formula  symmetry  theory  net magnetic moment [μB/atom]  expt.
orthorhombic LiRu₂Al₃ intermetallic  Cmmm, orthorhombic  r2SCAN+rVV10  0.00  -
monoclinic PbBaOI₂  C2/m, monoclinic  r2SCAN+rVV10  0.00  -
orthorhombic RbPbBiF₆ (rubidium lead bismuth fluoride)  Cmcm, orthorhombic  DFT-r2SCAN  0.00  -
thorianite (thorium dioxide)  -  r2SCAN+rVV10  0.00  -
tetragonal Pt₂Ge (platinum germanide)  I4/mmm, tetragonal  DFT-r2SCAN  0.00  -
trigonal GaMgIO₆  P312, trigonal  r2SCAN+rVV10  0.00  -
Be9Te6Se2Br2  Cmm2  r2SCAN+rVV10  0.00  -
pyrochlore Mn₂Tl₂O₇  -  r2SCAN+U  0.55  saturation moment per atom = 0.498 μB (pyrochlore)
monoclinic Be₃HCO₃(OH)  Pm, monoclinic  DFT-r2SCAN  0.00  -
tetragonal BaSc₂Ti₃Ru₄ intermetallic  P4/nmm, tetragonal  DFT-r2SCAN  0.06  -
cubic Sr₃B₂N₄  Pm-3m, cubic  DFT-r2SCAN  0.00  -
hexagonal Tl₃OBr  P6₃/mmc, hexagonal  HSE06+D3  0.00  -
trigonal Cd₃Br₂ (cadmium bromide)  P-3m1, trigonal  r2SCAN+rVV10  0.00  -
orthorhombic Mg₂Cu intermetallic  Fddd, orthorhombic  DFT-r2SCAN  0.00  -
hexagonal ZrTcP (zirconium technetium phosphide)  P-62m, hexagonal  DFT-PBEsol  0.00  -
antifluorite dirhodium phosphide  -  DFT-PBE  0.00  -